Crystal	Case	Theory	Remark	Result
amorphous InGaZnO4 quenched at 3 K/ps	O atom (bonded to 2 In and 1 Ga; 2.95 Å from the defect) at an O vacancy (charge +2; the missing O was bonded to 1 In, 2 Ga and 1 Zn; nearest metals In at 2.2 Å, Zn at 2.4 Å, Ga at 2.5 Å, Ga at 2.8 Å and In at 3.1 Å)	LAK on r2SCAN geometries	such values missed their lab check; a learned potential made the glass	¹⁷O C_Q 2.61 MHz
amorphous multicomponent oxide with In, Ga and Zn cations in a mole ratio of 1:1:4	O atom (bonded to 2 Ga and 1 Zn; 3.98 Å from the defect) at interstitial H (charge -1; as H on metal; nearest metals Zn at 1.7 Å, In at 1.9 Å, Zn at 2.5 Å, In at 2.9 Å and Zn at 3.2 Å)	HSE06 on r2SCAN geometries	such values missed their lab check; a learned potential made the glass; usually not the lowest form at this charge	¹⁷O C_Q 5.64 MHz
amorphous In-Zn oxide (In:Zn = 2:1)	O atom (bonded to 4 In; 3.25 Å from the defect) at interstitial H (charge -1; as H on metal; nearest metals Zn at 1.7 Å, In at 2.0 Å, Zn at 2.7 Å, In at 2.8 Å and In at 3.2 Å)	HSE06 on r2SCAN geometries	such values missed their lab check; a learned potential made the glass; usually not the lowest form at this charge	¹⁷O C_Q 4.24 MHz
amorphous multicomponent oxide with In, Ga and Zn cations in a mole ratio of 5:1:3	O atom (bonded to 2 In and 1 Ga; 3.61 Å from the defect) at an O vacancy holding one H (charge -1; as H on metal; the missing O was bonded to 1 Ga and 2 Zn; nearest metals Zn at 2.0 Å, Zn at 2.0 Å, Ga at 2.1 Å, In at 2.6 Å and Ga at 3.3 Å)	r²SCAN	such values missed their lab check; a learned potential made the glass; metals trap two of the electrons, and in HSE06 such forms are almost never as stable as charge +1	¹⁷O C_Q 4.03 MHz; η (EFG) 0.79
amorphous multicomponent oxide with In, Ga and Zn cations in a mole ratio of 2:1:1	O atom (bonded to 3 In and 1 Zn; 2.98 Å from the defect) at interstitial H (charge -1; as H on metal; nearest metals In at 1.8 Å, Zn at 2.0 Å, In at 2.8 Å, In at 2.9 Å and Ga at 2.9 Å)	LAK on r2SCAN geometries	such values missed their lab check; a learned potential made the glass; usually not the lowest form at this charge	¹⁷O C_Q 2.56 MHz
amorphous indium zinc oxide with an atomic In:Zn ratio of 1:2	O atom (bonded to 1 In and 3 Zn; 3.20 Å from the defect) at interstitial H (charge -1; as a hydroxyl; nearest metals Zn at 2.3 Å, Zn at 2.6 Å, Zn at 2.6 Å, Zn at 2.6 Å and Zn at 2.7 Å)	HSE06 on r2SCAN geometries	such values missed their lab check; a learned potential made the glass; it may ionize in a larger cell; metals trap two of the electrons, and in HSE06 such forms are almost never as stable as charge +1; the sign means little, as η is near 1	¹⁷O C_Q -2.66 MHz
amorphous gallium zinc oxide with an atomic Ga:Zn ratio of 1:2	O atom (bonded to 2 Ga and 1 Zn; 3.54 Å from the defect) at interstitial H (charge -1; as a hydroxyl; nearest metals Zn at 2.3 Å, Zn at 2.4 Å, Ga at 2.6 Å, Ga at 2.6 Å and Ga at 2.9 Å)	LAK on r2SCAN geometries	such values missed their lab check; a learned potential made the glass; metals trap two of the electrons, and in HSE06 such forms are almost never as stable as charge +1	¹⁷O C_Q 4.71 MHz
amorphous multicomponent oxide with In, Ga and Zn cations in a mole ratio of 1:3:2	O atom (bonded to 2 Ga and 1 Zn at 1.85 to 1.92 Å) (the 3rd highest in coupling of 3 such), quenched structure 7, no defects	LAK on r2SCAN geometries	such values missed their lab check; a learned potential made the glass	¹⁷O C_Q 3.65 MHz
amorphous multicomponent oxide with In, Ga and Zn cations in a mole ratio of 2:2:1	O atom (bonded to 3 In and 1 Zn; 3.22 Å from the defect) at interstitial H (charge -1; as H on metal; nearest metals Ga at 1.8 Å, Zn at 1.9 Å, In at 2.0 Å, Ga at 3.3 Å and Zn at 3.7 Å)	HSE06 on r2SCAN geometries	such values missed their lab check; a learned potential made the glass; usually not the lowest form at this charge	¹⁷O C_Q -2.21 MHz
amorphous indium zinc oxide with an atomic In:Zn ratio of 5:1	O atom (bonded to 4 In; 2.64 Å from the defect) at interstitial H (charge -1; as H on metal; nearest metals In at 1.9 Å, In at 2.0 Å, In at 2.7 Å, In at 2.9 Å and In at 3.4 Å)	LAK on r2SCAN geometries	such values missed their lab check; a learned potential made the glass; usually not the lowest form at this charge; includes a lasting rearrangement of the glass	¹⁷O C_Q -2.77 MHz
amorphous In-Ga-Zn oxide (In:Ga:Zn = 1:1:2)	O atom (bonded to 2 In, 1 Ga and 1 Zn; 3.67 Å from the defect) at interstitial H (charge +1; as a hydroxyl; nearest metals Ga at 2.4 Å, Ga at 2.6 Å, In at 2.8 Å, Zn at 3.1 Å and In at 3.3 Å)	r²SCAN	such values missed their lab check; a learned potential made the glass	¹⁷O C_Q -2.13 MHz; η (EFG) 0.67
amorphous indium gallium oxide with an atomic In:Ga ratio of 1:1	O atom (bonded to 2 In and 1 Ga; 2.63 Å from the defect) at an O vacancy (charge 0; the missing O was bonded to 1 In and 2 Ga; nearest metals Ga at 1.6 Å, In at 2.2 Å, Ga at 3.1 Å, Ga at 3.7 Å and In at 3.8 Å)	r²SCAN	such values missed their lab check; a learned potential made the glass; the sign means little, as η is near 1	¹⁷O C_Q 4.59 MHz; η (EFG) 0.98
amorphous multicomponent oxide with In, Ga and Zn cations in a mole ratio of 1:3:6	O atom (bonded to 2 Ga and 1 Zn; 3.50 Å from the defect) at interstitial H (charge +1; as a hydroxyl; nearest metals Zn at 2.5 Å, Zn at 2.5 Å, In at 2.7 Å, Ga at 2.9 Å and Zn at 3.0 Å)	r²SCAN	such values missed their lab check; a learned potential made the glass; the structure isn't a minimum in HSE06	¹⁷O C_Q 5.54 MHz; η (EFG) 0.78
amorphous indium gallium oxide with an atomic In:Ga ratio of 1:5	O atom (bonded to 3 Ga; 3.08 Å from the defect) at an O vacancy (charge +2; the missing O was bonded to 3 Ga; nearest metals Ga at 2.1 Å, Ga at 2.6 Å, Ga at 2.7 Å, Ga at 3.1 Å and Ga at 3.4 Å)	r²SCAN	such values missed their lab check; a learned potential made the glass; includes a lasting rearrangement of the glass	¹⁷O C_Q 3.51 MHz; η (EFG) 0.83
amorphous indium gallium oxide with an atomic In:Ga ratio of 3:1	O atom (bonded to 4 In at 2.12 to 2.34 Å), quenched structure 1, no defects	HSE06 on r2SCAN geometries	such values missed their lab check; a learned potential made the glass	¹⁷O C_Q 2.13 MHz
amorphous multicomponent oxide with In, Ga and Zn cations in a mole ratio of 4:2:3	O atom (bonded to 3 In and 1 Zn; 3.37 Å from the defect) at an O vacancy (charge +2; the missing O was bonded to 2 In, 1 Ga and 1 Zn; nearest metals Ga at 2.0 Å, In at 2.1 Å, In at 2.5 Å, Zn at 2.6 Å and Zn at 3.2 Å)	LAK on r2SCAN geometries	such values missed their lab check; a learned potential made the glass	¹⁷O C_Q 2.15 MHz